Calculations on the reaction HfCp(NMe2)3 → C11H22HfN3* + H* (by C-H scission; HfCp(NMe2)3 = (cyclopentadienyl)tris(dimethylamido)hafnium) at a full inhibitor layer of butanoic acid (bound by nPrCOOH → C4H7O* + O* + ½ H2; 4.0 per nm²), less one molecule per cell, on bare W(110) (1.48 nm² cell) with rev-vdW-DF2//r²SCAN+rVV10 (remark: not checked against measurements) yield a ΔETS (vs. separated reactants) of -0.47 eV, a barrier height measured from the adsorbed state of 0.92 eV, an inhibitor-induced shift in transition-state energy (inhibited minus uninhibited surface, each at its best site) of 2.20 eV and an energy of the adsorbed products relative to the separated reactants of -1.28 eV.
Calculations on Ca3Ag8 (Im-3m) (r2SCAN structure) with r²SCAN + spin-orbit coupling + Boltzmann transport with a constant relaxation time (remark: the same calculation in r2SCAN missed its lab check on Hall coefficients for a constant mean free path) yield a 295 K ordinary Hall coeff. (low field, − for electrons, + for holes) of -4.48 ×10⁻¹⁰ m³/C.
With r²SCAN-D4//ωB97X-D3(BJ), we obtain for the gas-phase oxidative addition CoCl2 + NH3 → CoH(NH2)Cl2 (remark: the same calculation in ωB97M-V missed its lab check on transition metals' reaction enthalpies; a species has a lower, rearranged form; a species is a high-lying doublet, not what would really form) an enthalpy of reaction at 298 K of 131.7 kJ mol⁻¹.
With rev-vdW-DF2, we obtain for SiH₃ on Ru(0001) (1.02 nm² surface supercell) (remark: at best metastable in rev-vdW-DF2) a mean formation energy per adsorbate at 2.0 per nm², against SiH₄(g) and H₂(g) of -2.59 eV, a mean formation energy per adsorbate at 2.9 per nm², against SiH₄(g) and H₂(g) of -2.50 eV, a mean formation energy per adsorbate at 3.9 per nm², against SiH₄(g) and H₂(g) of -2.47 eV and a mean formation energy per adsorbate at 4.9 per nm², against SiH₄(g) and H₂(g) of -2.40 eV.
With HSE06 ΔSCF on r²SCAN+rVV10 geometries, we obtain for an O atom (in C6H18N3O3Zr; bonded to H and O; accepting an H bond from O, donating an H bond to O) of the adsorbed product of the step O-Zr(NMe2)3* + O3 → O-Zr(NMe2)2(NMeCH2-OOOH)* (earlier: Zr(NMe2)4 binds at O-H and loses NMe2 as HNMe2) on hydroxylated monoclinic ZrO2(-111), with 4.5 bridging OH per nm² (coverage 0.75 per nm²) (remark: its lab check passed, but had no case like this; the product may have lower forms; less sure, as electrons probably drifted into a level that the hole pulls down) a binding energy Eb of the oxygen 1s level with respect to the vacuum level of the surface without adsorbates (calibrated to one measured line) of 538.96 eV and an O 1s CLS relative to the substrate component of 4.33 eV.
Calculations on interstitial Ru in α-GeSe (Pnma) with DD-RSH-CAM (remark: a lower state may be missing; less sure for a partly filled d or f shell; a charge may not be stable; this method missed its lab check) yield an E(1−/2−) - E_VBM of 0.91 eV and an E_CBM - E(1−/2−) of 0.38 eV.
Calculations on an In atom (bonded to 6 O; to 5 O without the defect; 3.77 Å from the defect) at an O vacancy holding one H (charge -1; as H on metal; the missing O was bonded to 2 In, 1 Ga and 1 Zn; nearest metals In at 1.6 Å, In at 2.0 Å, Zn at 2.2 Å, Ga at 3.3 Å and Ga at 3.4 Å) in amorphous InGaZnO4 with r2SCAN meta-GGA (remark: such values missed their lab check, which had only other elements; a learned potential made the glass; metals trap two of the electrons, and in HSE06 such forms are almost never as stable as charge +1) yield a ¹¹⁵In quadrupolar coupling constant C_Q of 274 MHz and an EFG asymmetry parameter η of 0.29.
Calculations on atomic Ni on the Ni/Si-terminated NiSi(111) surface (1.16 nm² surface supercell) with RPBE//rev-vdW-DF2 (remark: not checked against measurements; the surface itself rearranges; at best metastable in rev-vdW-DF2; may be far too high, as forms that rebuild the surface were set aside) yield a mean energy of formation per adsorbate from Ni(s) at 18.1 per nm² of -0.06 eV and a mean energy of formation per adsorbate from Ni(s) at 23.3 per nm² of 0.01 eV.
Calculations on Mo:ZrO₂, monoclinic P21/c, with Mo on 6.25% and compensating vacancies on 3.12% of the cation sites (fully relaxed, single Zr₂₉Mo₂O₆₄ SQS) with HSE06 hybrid DFT (remark: not checked against measurements) yield a one third of the trace of the optical dielectric tensor of 4.61.
Calculations on MoOI₃ on Si-precovered Mo(110) (14.3 Si/nm²) (1.12 nm² surface supercell) with RPBE//rev-vdW-DF2 (remark: the same calculation in rev-vdW-DF2 missed its lab check on clean surfaces) yield an adsorption energy, with more negative values meaning stronger binding of -1.31 eV.
Calculations on the reaction Si-H* + HfCp2Me2 → Si-Me* + HfH(C5H5)2Me (HfCp2Me2 = bis(cyclopentadienyl)dimethylhafnium) on Si(100)-2×1:H, with a single H on every dimer atom (1.18 nm² surface unit cell) with ωB97M-V//r²SCAN+rVV10 (remark: not checked against measurements) yield an energy of the adsorbed products relative to the separated reactants of -0.82 eV, an E(separated products) − E(separated reactants) of -0.19 eV and a product desorption energy of 0.63 eV.
Calculations on the gas-phase reaction e + CaCl → Ca⁺ + Cl + 2e with CCSD(T)//ωB97X-D3(BJ) (remark: not checked against measurements) yield a 0 K thermochemical threshold energy of 10.20 eV.